crystal	symmetry	case	functional	remark	result
dissociation of adsorbed AlH3 into adsorbed AlH2 and H on Pt(111)	-	-	harmonic transition-state theory on optB88-vdW//rev-vdW-DF2	the same calculation in rev-vdW-DF2 missed its lab check on barriers	log10(k1/s⁻¹), forward step, T = 200 °C 13.0; log10(k1/s⁻¹), forward step, T = 300 °C 13.1; log10(k1/s⁻¹), forward step, T = 400 °C 13.1; log10 of the reaction probability per gas-surface collision at 300 °C 0.0
h-boron nitride	#194	C incorporated on the B sublattice paired with a H interstitial (C_B–H_i), q = +1, S = 1/2, nearly C_3v, lattice parameters fixed at experimental values	PBEsol on HSE06 geometries	this charge is never the stable one	integrated spin density summed over all B sites 0.06 electrons; integrated spin density summed over all C sites 0.05 electrons; integrated spin density summed over all H sites 0.15 electrons; integrated spin density summed over all N sites 0.74 electrons
hexagonal SiC (silicon carbide)	#186	Cl_C at the Si-core 30° Shockley partial in the basal plane, 4H polytype, Burgers vector 1/3⟨1-100⟩, line along ⟨11-20⟩, glide plane (0001), core structure: glide set, with its core atoms paired along the line, one defect per 12.3 Å of line	r2SCAN	not checked against measurements	(+3/+2) transition level above the bulk valence band maximum for the defect at the dislocation core 1.32 eV; (+2/+1) transition level above the bulk valence band maximum for the defect at the dislocation core 1.41 eV; (+1/0) transition level above the bulk valence band maximum for the defect at the dislocation core 2.08 eV; Fermi level above the bulk VBM at which the defect in the bulk changes between charge states +3 and +2 1.36 eV; Fermi level above the bulk VBM at which the defect in the bulk changes between charge states +2 and +1 1.81 eV; Fermi level above the bulk VBM at which the defect in the bulk changes between charge states +1 and 0 2.05 eV
orthorhombic TiSi (titanium monosilicide)	#62	neutral vacancy on the Si sublattice (V_Si)	PBEsol on r²SCAN geometries	not checked against measurements	defect formation energy with the Si chemical potential set to bulk Si 3.01 eV
the gas-phase protolysis Mo(OH)F5 + H2O → Mo(OH)2F4 + HF	-	-	PBE0-D3(BJ)//ωB97X-D3(BJ)	the same calculation in ωB97M-V missed its lab check on transition metals' reaction enthalpies	enthalpy change of the reaction at 298 K 7.6 kJ mol⁻¹
hydroxyl-covered (0001) face of alpha-Al2O3 bearing 15.3 bridged OH groups per square nanometre	-	O atom (in C6H14O3V; bonded to V; accepting an H bond from O) of the adsorbed product of the step O-H* + VO(OiPr)3 → O-VO(OiPr)2* + iPrOH, 0.73 nm⁻² coverage	r²SCAN ΔSCF on r²SCAN+rVV10 geometries	not checked against measurements; the product may have lower forms; less sure, as electrons probably drifted into a level that the hole pulls down	core-level O 1s binding-energy shift (relative to O bonded to V in gaseous VO(OiPr)3) -1.19 eV; final-state (screening) part of the O 1s shift (relative to O bonded to V in gaseous VO(OiPr)3) -0.97 eV
perovskite SrHfO3 with 2 Nd for Sr and 1 Sr vacancy in 8 formula units	-	lowest arrangement found, stress-free, space group Pm, pseudocubic axes a ≤ b ≤ c	LDA	not checked against measurements; includes local shifts around the defects	mean polar displacement Δ_Hf along a 0.026 angstrom; mean polar displacement Δ_Hf along b 0.000 angstrom; mean polar displacement Δ_Hf along c 0.028 angstrom; ionic polarisation using formal charges 9.6 μC/cm²
SiH3 adsorbed on Si-terminated IrSi(011) (axes b < a < c) precovered with 7.6 Si per nm²	-	1.57 nm² surface supercell	RPBE//rev-vdW-DF2	the same calculation in rev-vdW-DF2 missed its lab check on clean surfaces; an adsorbed state may be short-lived	change in adsorption energy relative to the clean surface (positive = weaker binding) 0.56 eV
homogeneous gas-phase step Sc(N(CH3)2)3 + H ⟶ H2 + Sc(CH3NCH2)(N(CH3)2)2	-	-	ωB97X-D3(BJ)	-	entropy change of the reaction at 298 K and 1 bar 30.1 J/(mol K); ZPE contribution to the enthalpy of reaction -7.7 kJ mol⁻¹
gaseous ScCl2(NiPr2)	-	name: dichloro(diisopropylamido)scandium	B2GP-PLYP-D3(BJ)//ωB97X-D3(BJ)	not checked against measurements	vertical ionization energy 8.26 eV; adiabatic ionization energy 7.77 eV; electron affinity (vertical) -0.04 eV; EA_ad 0.84 eV; E(neutral) − E(anion) at the anion's equilibrium geometry 1.21 eV
sphalerite (zinc sulfide)	-	Cl incorporated on the S sublattice paired with a vacancy on the S sublattice (Cl_S–V_S), charge +1, atom: Zn with 2 S at 2.47 Å, 1 Cl at 2.85 Å and 2 Zn at 2.85 Å, 1.5 Å from the defect	HSE06 ΔSCF on r²SCAN geometries	such values missed their lab check, which had only other elements	binding-energy shift of the Zn 2p photoemission peak from its position in the defect-free material 0.73 eV
one Ge atom adsorbed on bare NiSi(010) (Pnma, b < a and b < c)	-	-	r²SCAN+rVV10	probably depends on the cell's size; the thin slab distorts; the surface is metastable, as it has a lower form	nearest-neighbour distance to Si at the saddle point for the most facile hop 2.33 angstrom; adatom height at the transition state of the easiest hop, relative to the clean surface's outermost atom 1.36 angstrom; Bader partial charge at the lowest-barrier hop's transition state -0.05 e; magnitude of the adatom's Hirshfeld magnetic moment (spin only) at the easiest hop's transition state 0.00 μ_B
clean Mo(110) surface	-	band of the bend of CH bonded to two C and Mo (mixed with the bend of CH bonded to two C and two Mo; C-C stretch of CH bonded to two C and Mo; the 4th highest in wavenumber of 6 such; one mode per cell) at the reacting site after the step aniline → NHPh* + H* (aniline dissociates at a bond to H), 1.1 nm² supercell	r²SCAN+rVV10	not checked against measurements; the product may have lower forms	integrated IR absorption intensity per cell, polarised along the surface normal 0.6 km/mol
baddeleyite-type hafnium oxide	-	La incorporated on the Hf sublattice paired with Zr incorporated on the Hf sublattice (La_Hf–Zr_Hf), total magnetic moment 2 μB for q = +1 and 1 μB for q = 0	HSE06	such values missed their lab check	effective vibrational quantum ħΩ at charge +1 along the generalized coordinate Q between charge states +1 and 0 33 meV; Franck–Condon shift dFC in charge state 0, from the geometry of charge state +1 1.49 eV; electron–phonon coupling strength (Huang–Rhys factor) in charge state 0, from the geometry of charge state +1 38; effective vibrational quantum ħΩ at charge 0 along the generalized coordinate Q between charge states +1 and 0 35 meV; spectral width of the emission at T = 0 K (e⁻ capture, initial q = +1) 0.66 eV
reaction Rh(C2H4)2(Cp)* + H* → Rh(C2H4)2* + CpH* on Rh(211) precovered with 11.2 H per nm²	-	1.78 nm² surface supercell	harmonic transition-state theory on RPBE//rev-vdW-DF2	an adsorbate's ring lies on the surface, and has nearly left its metal; an adsorbed state may be short-lived; only an estimate, as no saddle converged; may be too fast, as any rise to the separated fragments isn't counted	log10 of the forward rate constant in s⁻¹ at 200 °C, per site at unit coverages 8.1; log10 of the forward rate constant in s⁻¹ at 300 °C, per site at unit coverages 9.1; log10 of the forward rate constant in s⁻¹ at 400 °C, per site at unit coverages 9.8
amorphous In-Zn oxide (In:Zn = 5:1)	-	O atom (bonded to 3 In and 1 Zn; 3.09 Å from the defect) at an O vacancy holding two H (charge +2; as one H on metal and a hydroxyl; the missing O was bonded to 3 In; nearest metals In at 1.9 Å, In at 2.2 Å, In at 2.7 Å, In at 3.1 Å and In at 3.3 Å)	HSE06 on r²SCAN geometries	such values missed their lab check; a learned potential made the glass	¹⁷O quadrupolar coupling constant C_Q -1.39 MHz
zincblende SiGe	-	P incorporated on the Ge sublattice paired with an O interstitial (P_Ge–O_i), an ordered alloy, charge -1, C2v symmetry, local vibrational mode: the highest of 8, an asymmetric Si-O-Si stretch	PBEsol at r²SCAN's lattice	-	harmonic vibrational frequency (64-site supercell, single k-point) 678 cm^-1
the second transition state in the aqueous cleavage of the In-O bond of In(OH)2(H2O)-OIn(OH)2(H2O) (a cluster model of In2O3) by two HF	-	3 further explicit waters, etchant at 1 mol/L, its parts already together, a path on which the metal first binds the new group; at this point: In-F forms	ωB97M-V/SMD//B3LYP-D4	-	bond order (Wiberg) of the In–O linkage to the departing fragment 0.43; IAO partial charge of the central In 1.61 e; leaving-oxygen IAO charge -0.89 e; In-F WBO (bond being formed) 0.07
GaMe3 adsorbed on AlN(10-10), with one OH on each top Al and one H on each top N	-	molecularly adsorbed at 1.08 per nm²	rev-vdW-DF2//r²SCAN+rVV10	not checked against measurements; the surface is metastable, as it has a lower form	adsorption energy (negative if bound) -0.76 eV
gaseous InMe2(vinyl)	-	name: dimethyl(vinyl)indium	binary-encounter-Bethe (BEB) theory on G0W0 levels//ωB97X-D3(BJ)	not checked against measurements	total electron-impact ionization cross section Q_ion(10 eV) 0.187 Å²; total electron-impact ionization cross section Q_ion(12 eV) 1.09 Å²; total electron-impact ionization cross section Q_ion(15 eV) 2.94 Å²; total electron-impact ionization cross section Q_ion(20 eV) 6.65 Å²; total electron-impact ionization cross section Q_ion(30 eV) 11.8 Å²; total electron-impact ionization cross section Q_ion(50 eV) 15.9 Å²
antipolar orthorhombic Pbca Hf0.75Zr0.25O2 with an yttrium cation fraction of 12.5% and a compensating oxygen-vacancy concentration of 3.12% of O sites	-	unstressed, disorder represented by a single Hf21Zr7Y4O62 quasirandom cell	r²SCAN+rVV10	-	effective coordination number of Y 6.7; average bond length lav of Y 2.282 angstrom; effective coordination number of Hf 6.6; average bond length lav of Hf 2.125 angstrom; effective coordination number of Zr 6.6; average bond length lav of Zr 2.145 angstrom
alpha-quartz germanium dioxide	#152	B incorporated on the Ge sublattice (B_Ge), charge -1, C2 symmetry, local vibrational mode: the 3rd highest of 4, in a phonon gap	PBEsol at r²SCAN's lattice	its lab check passed, but had no case like this	harmonic vibrational frequency 754 cm^-1
Y replacing Hf in the TiN(001)/m-HfO2(010)/TiN(001) stack with 3.7 additional O per square nanometre	-	at interface 1, 2.8 Å from the electrode's outer plane, bonded to 6 O, 9.4×10¹³ per cm²	PBEsol	one site in one model	ΔN_Bader of the electrode due to the defect (positive for electrons gained) -0.25; net Bader charge of the Y atom 2.17 e
H-terminated Si(110) (one H per surface Si atom)	-	etch step (*Si)SiF3 → *SiF + SiF2(g) (SiF2 leaving; once the site has reacted with 2 HF), 1.25 nm² supercell	HSE06-D3(BJ)//r²SCAN+rVV10 with a CCSD(T) cluster correction	r2SCAN+rVV10 missed its lab check on barriers; a lower path may exist	activation energy Ea 1.97 eV
hexafluoroacetylacetone (enol) adsorbed on Ge(100)-(2×1), with one OH and one H on each dimer, and every OH on the same side of the row	-	molecularly adsorbed at 0.78 per nm²	ωB97M-V//r²SCAN+rVV10	not checked against measurements; at best metastable, as a reacted form is lower in r2SCAN+rVV10	adsorption energy (negative if bound) -0.69 eV
unpassivated (0001) face of hexagonal La2O3	-	ordered monolayer of the sulfonic acid C6H6O3S (R-SO3H → RSO3* + H*, R = phenyl, H* on a surface anion), Γ = 3.74 molecules nm⁻², 2/cell	rev-vdW-DF2	not checked against measurements; includes a rearrangement of the surface	energy change per molecule on reaction of the gas with the uncoated surface (negative if energy is released) -2.84 eV; grafting energy per unit area from the vapour onto the ungrafted surface (negative = favourable) -10.6 eV/nm²
β-Si3N4(0001) surface with 6.0 F atoms and 6.0 NH groups per nm²	-	etch step (*N)2SiF2 + FNO(g) → (*N)SiF3 + *N(NO) (FNO breaking the Si-N back bond; once the site has reacted with 1 HF; the site also has a dative bond to *NH2), 1.50 nm² supercell	HSE06-D3(BJ)//r²SCAN+rVV10	r2SCAN+rVV10 missed its lab check on barriers; a lower path may exist	reaction barrier measured from the adsorbed initial state 0.63 eV; relative TS energy (separated reactants = 0) 0.39 eV; ΔE‡_rev 0.13 eV; overall energy barrier (largest rise from any state to a later one) 0.63 eV
cubic Ga3AlP4	#215	Li incorporated on the Al sublattice (Li_Al), ordered phase of the alloy	HSE06	a charge may not be stable	maximum stable charge state, q_max 4 e
ZrSiO4	I41/amd	vacancy of Zr, charge -1, spin 1/2, about C1 symmetry, nucleus: O with 1 Si at 1.63 Å and 2 Zr at 2.13 to 2.34 Å, 2.76 Å from the atom with the most spin	DD-PBE0 on HSE06 geometries	this charge is never the stable one; the state is in doubt	Fermi contact hyperfine coupling a_iso of ¹⁷O -6.28 MHz; anisotropic ¹⁷O hyperfine coupling constant b (A∥ = a + 2b) -5.41 MHz; ∫(ρ↑ − ρ↓) dV over the atom's Voronoi cell 0.028 electrons
monoclinic zirconia	-	Cl incorporated on the O sublattice paired with Nb incorporated on the Zr sublattice (Cl_O–Nb_Zr), charge 0, spin 1, on the O site with 3 Zr at a mean 2.09 Å, about C1 symmetry, nucleus: Zr with 6 O at 2.04 to 2.26 Å and 1 Cl at 2.62 Å, 3.6 Å from the atom with the most spin	HSE06	hardly checked against measurements for such a metal; the isotropic part lacks core polarization	⁹¹Zr anisotropic hyperfine coupling constant b (A∥ = a + 2b) -0.45 MHz
cubic indium oxide	-	C incorporated on the O sublattice paired with Sn incorporated on the In sublattice (C_O–Sn_In), charge state 0, C1 symmetry	RPBE at r²SCAN's lattice	-	d(C–Sn) at the defect 2.115 angstrom
an isolated pair of neutral Lu atoms	-	lowest electronic state found, relative to the separate atoms	scalar-relativistic r²SCAN	not checked against measurements	pair potential V(r) at r = 2.6 Å -1.053 eV